Simulation summary

[r2SCAN meta-GGA] interstitial H in amorphous In-W oxide (In:W = 14:1), charge -1, as a hydroxyl whose O is bonded to In at 2.18 Å, In at 2.23 Å, In at 2.36 Å, with the next O 1.6 Å from H (remark: a learned potential made the glass; this method's wavenumbers just missed their lab check): ν_O-H (harmonic) = 2783 cm-1, O–H bond length = 1.013 Å, net Bader charge of H = 0.60 e
[DFT (PBEsol)] otherwise H-passivated Si(001)-(2×1) surface, band of the antisymmetric C-H stretch of CH3 bonded to Si (2 modes per cell) at the reacting site after the step SiH3CH3(g) → SiH2CH3* + H* (at the two atoms of one dimer (bare Ge and bare Ge)), cell area 2.4 nm² (remark: the product may have lower forms): harmonic freq. (intensity-weighted avg.) = 3047 cm-1
[optB88-vdW//rev-vdW-DF2] Mo(CO)₂(NO) adsorbed on the Mo(321) surface (remark: the same calculation in rev-vdW-DF2 missed its lab check; some starts fell apart, so it may be short-lived): energy of formation from Mo(s), CH₄(g), H₂O(g), NH₃(g) and H₂(g) = 1.55 eV
[r2SCAN+rVV10] methylated amorphous SiO2 (a model of SiOCH), with 2.8 Si-CH3 and 1.4 OH per nm², reaction Ru(tmm)(CO)3 → Ru(tmm)(CO)2* + CO (Ru(tmm)(CO)3 = tricarbonyl(trimethylenemethane)ruthenium) at a full inhibitor layer of bis(dimethylamino)dimethylsilane (bound by SiMe2(NMe2)2 + H* → SiC4H12N* + C2H7N; 0.7 per nm²), 1.45 nm² cell (remark: not checked against measurements; from a constrained structure, not a true saddle; one patch of a glass that a learned potential made; the constraint may raise the top; the slab may have a lower form): transition-state energy referenced to the reactants at infinite separation = 2.12 eV, activation energy E_a referenced to the adsorbed state = 2.72 eV, shift of the transition-state energy by the inhibitor, inhibited less uninhibited surface, each at its best site = 0.92 eV
[PBEsol ΔSCF on r2SCAN+rVV10 geometries] pristine NiSi(010) in the Pnma setting with b as the smallest lattice parameter, Br atom (bonded to Si of the surface; one of 2 alike) of reacted Br2 (split into 2 × Br (on Si)), adsorbed at a surface density of 0.89 × 10¹⁴ per cm² (remark: its lab check passed, but had no case like this; the thin slab distorts; the surface is metastable, as it has a lower form; other products may be lower): Br 3d5/2 binding energy (referenced to the Fermi level, calibrated to one measured line) = 68.82 eV
[r2SCAN+rVV10 on rev-vdW-DF2 geometries] bare W(110), ordered monolayer of the phosphonic acid C6H7O3P (R-PO(OH)2 → RPO3H* + ½ H2, R = phenyl), 3.54 molecules per nm², 1 per cell (remark: this kind of calculation missed its lab check; such changes were mostly too negative): coating-induced work function change = -2.44 eV
[rev-vdW-DF2] CoH(PF₃)₄ adsorbed on the Co(0001) surface (remark: this method missed its lab check): adsorption energy (negative values indicate binding) = -0.56 eV, formation energy relative to Co(s), HF(g), PH₃(g) and H₂(g) = -8.25 eV
[RPA@r2SCAN on r2SCAN+rVV10 geometries] noncentrosymmetric orthorhombic Pca2₁ polymorph of ZrO₂, (001) film, -3% biaxial strain, homogeneous switching via the tetragonal phase (remark: not checked against measurements): polarization reversal barrier = 48.0 meV per formula unit
[r2SCAN+rVV10] RuO₂/o-Hf₀.₅Zr₀.₅O₂/RuO₂ stack in short circuit ((001)-oriented Pca2_1 film, O-terminated (100) electrodes), 8 cation planes thick, ordered alloy, rutile RuO2 strained to fit the film, abrupt single-domain model, polarization counted from cubic fluorite, polarized from bottom to top, with one O moved from the film's outermost layer into the electrode at the top interface, one per 79 Å², neutral cell, planes counted from the interface that the polarization points away from (remark: not checked against measurements; the moved atom left the layer that it was put in; the defect is spread over several sites; the film became distorted at an interface): layer-resolved density of states at E_F for cation layer 1 = 0.051 per eV per cation, layer-resolved density of states at E_F for cation layer 2 = 0.0029 per eV per cation, layer-resolved density of states at E_F for cation layer 3 = 0.00041 per eV per cation, layer-resolved density of states at E_F for cation layer 4 = 3e-05 per eV per cation, layer-resolved density of states at E_F for cation layer 5 = 8.5e-06 per eV per cation, layer-resolved density of states at E_F for cation layer 6 = 7.8e-05 per eV per cation
[DFT (PBEsol)] a single Rh adatom on Ru(10-10) (remark: the same calculation in r2SCAN+rVV10 missed its lab check on metal adatoms): energy of adsorption from the free atom (negative for stable adsorption) = -6.484 eV
[r2SCAN meta-GGA] amorphous mixed oxide of indium, gallium and zinc in the atomic proportions 1:1:4, Zn atom (bonded to 4 O; 3.77 Å from the defect) at an O vacancy holding two H (charge 0; as two H on metals; the missing O was bonded to 2 Ga and 1 Zn; nearest metals Zn at 1.9 Å, Ga at 1.9 Å, Ga at 2.1 Å, Ga at 3.0 Å and Ga at 3.1 Å) (remark: such values missed their lab check; a learned potential made the glass; includes a lasting rearrangement of the glass): ⁶⁷Zn quadrupolar coupling constant C_Q = 26.2 MHz, quadrupolar asymmetry parameter η_Q = 0.18
[ωB97M-V//ωB97X-D3(BJ)] the gas-phase dissociation MoF4Cl⁻ → MoF3Cl + F⁻ (remark: not checked against measurements): reaction energy for dissociation at 0 K = 4.16 eV
[r2SCAN + harmonic transition-state theory] zirconium nitride (space group Fm3̄m), Cl diffusing interstitially, at rest Cl takes a site of N and pushes that atom out, under 1 bar of Cl2, as if the solution stayed dilute and no compound formed (remark: not checked against measurements; the small cell strains the interstitial, raising its energy; the small cell strains the saddle, raising its energy): log10 permeability in atoms/(m·s) at 100 °C = -99.2, log10 permeability in atoms/(m·s) at 400 °C = -47.2, log10 permeability in atoms/(m·s) at 800 °C = -23.1
[rev-vdW-DF2] RuO4 adsorbed on Al-terminated RuAl(100) precovered with 4.7 C2H5 per nm², 1.07 nm² cell (remark: this method missed its lab check on clean surfaces; the layer rearranges into a higher form than its reference, and a lower one may exist; the surface itself rearranges): coverage-induced change in adsorption energy from the clean surface (positive if weaker) = 1.67 eV
[r2SCAN+rVV10//rev-vdW-DF2] the reaction HI* + O* → OH* + I* on Al/Rh-terminated RhAl(110) (remark: the same calculation in rev-vdW-DF2 missed its lab check; the top lies below the separated reactants or products): activation barrier from reactants adsorbed at infinite separation = -0.05 eV
[PBE0-D3(BJ)//ωB97X-D3(BJ)] gas-phase dissociative electron attachment e⁻ + MgEt(OH) → Mg(OH)⁻ + C2H5 (remark: not checked against measurements): reaction threshold energy from thermochemistry at 0 K = 1.14 eV
[transition-state theory on r2SCAN+rVV10] otherwise H-covered Si(001)-2×1, reaction SiH3Cl(g) → SiH3* + Cl* (dissociative adsorption; SiH3 goes to the Ge atom and Cl to the Si atom) at neighbouring atoms of two dimers in one row (bare Si and bare Ge), 2.36 nm² cell (remark: this method missed its lab check on barriers): log10 of the rate constant in s⁻¹ from the adsorbed state at 800 °C = 11.4, log10 of the rate constant in s⁻¹ from the adsorbed state at 1000 °C = 11.6
[HSE06 on r2SCAN geometries] amorphous mixed oxide of indium, gallium and zinc in the atomic proportions 2:1:2, Ga atom (bonded to 4 O; 3.34 Å from the defect) at an O vacancy holding two H (charge 0; as two H on metals; the missing O was bonded to 3 In and 1 Ga; nearest metals Ga at 1.9 Å, In at 2.3 Å, In at 2.6 Å, In at 2.6 Å and Ga at 3.3 Å) (remark: such values missed their lab check; a learned potential made the glass; the sign means little, as η is near 1): ⁷¹Ga C_Q = -21.5 MHz
[LC-ωPBE-D3(BJ)/SMD//B3LYP-D4] the aqueous cleavage of the Ge-H bond of GeH(GeH3)2-H (a cluster model of germanium) by water (helped by ethylenediamine), 3 further explicit waters, etchant at 1 mol/L, associative path (remark: this method missed its lab check; the change with temperature is unreliable; rough, as its top isn't a saddle; ωB97M-V's barriers for Ge and SiGe are far above those from measured etch rates): per-bond log10 TST rate (rate in s⁻¹) for 1 M etchant at T = 80 °C = -10.8
[r2SCAN meta-GGA] underdense amorphous InGaZnO₄ of density 5.24 g/cm³, O atom (bonded to 1 In, 1 Ga and 1 Zn; 3.17 Å from the defect) at interstitial H (charge -1; as H on metal; nearest metals Ga at 1.5 Å, Ga at 2.8 Å, Zn at 3.0 Å, Ga at 3.1 Å and Zn at 3.7 Å) (remark: such values missed their lab check; a learned potential made the glass; usually not the lowest form at this charge): oxygen-17 quadrupolar coupling C_Q = 4.32 MHz, quadrupolar asymmetry parameter η_Q = 0.61
[CCSD(T)//ωB97X-D3(BJ)] gaseous PtBr(CO), name: bromo(carbonyl)platinum (remark: not checked against measurements): ionisation energy (vertical) = 9.72 eV, ionization energy (adiabatic) = 9.50 eV, anion VDE = 3.89 eV
[rev-vdW-DF2] reaction 1/2 [RhCl(PF3)2]2(g) + 1/10 Si2H6(g) → Rh(s) + 2 PF3(g) + 1/5 SiCl2(g) + 3/5 HCl(g) (remark: this method missed its lab check, putting depositions too far uphill): ΔE_elec of reaction = 1.00 eV, reaction free energy at 200 °C with each gas at 1 bar = -0.81 eV, reaction free energy at 300 °C with each gas at 1 bar = -1.15 eV, reaction free energy at 400 °C with each gas at 1 bar = -1.49 eV
[r2SCAN-D4//ωB97X-D3(BJ)] the gas-phase dissociative electron attachment e⁻ + Si(CH2Ph)F3 → Si(CH2Ph)F2 + F⁻ (remark: not checked against measurements): reaction threshold energy from thermochemistry at 0 K = 3.55 eV
[HSE06 on r2SCAN geometries] SnO₂:Ta (P42/mnm, 3.12% of Sn sites, [Ta] = 8.6×10²⁰ cm⁻³), periodic charge-neutral doping, pristine r2SCAN lattice constants, SOC not included (remark: not checked against measurements): mean energy of the lowest Ta d level in the conduction band (above the valence band edge) = 4.48 eV, bottom of the lowest Ta d level in the conduction band (above the valence band edge) = 4.43 eV, top of the lowest Ta d level in the conduction band (above the valence band edge) = 4.51 eV, filling of the lowest Ta d level in the conduction band = 0.0 %, share on Ta of the lowest Ta d level in the conduction band = 60 %